With rev-vdW-DF2, we obtain for ZrNbC2 [P4/mmm] a density of states within about 0.2 eV of the Fermi level of 0.318 states/eV per atom. Calculations on In4GaAlAs6 [P3m1] (+2.4% biaxial strain in the (0001) plane) with HSE06 yield a calculated band gap of 0.57 eV. With LDA, we obtain for ZrMoN2 [P-3m1] a formation energy of -1.47 eV per atom. With PET-OMat-S (machine-learned potential), we obtain for AlGa4N2Sb3 [R3m] (remark: without LO-TO splitting) a highest zone-center phonon frequency of 552 cm⁻¹. With PBE0, we obtain for ZrSi2N4 [Pm] a calculated band gap of 3.99 eV. Calculations on SnFe3Si [R3m] with PBE yield a lattice constant a of 5.126 Å, a lattice constant c of 18.98 Å, a density of 7.252 g/cm³, a mean distance to the nearest neighbour of 2.477 Å, a shortest distance from Si to its first shell of neighbours of 2.456 Å and a longest distance from Si to its first shell of neighbours of 2.570 Å. Calculations on Ti2MgSrO6 [P4mm] with PBEsol yield a volume of 12.1 Å³ per atom. Calculations on NaCl-type SrTe (-2.4% biaxial strain in the (111) plane) with PBEsol (remark: without LO-TO splitting) yield a highest zone-center phonon frequency of 129 cm⁻¹.